DFT results

Formula; Space group; Method; Calculated band gap [eV]
Cs3TlF6; P21/c; HSE; 5.69